{"formula": "pristine (111) facet of Cu", "case": "ordered monolayer of the phosphonic acid C8H19O3P (R-PO(OH)2 → RPO3* + H2, R = octyl), 3.64 molecules per nm², 1 per cell", "xc": "rev-vdW-DF2", "remark": "this kind of calculation missed its lab check; such tilts were far too large", "tilt angle of the tails relative to the surface normal [deg]": 48}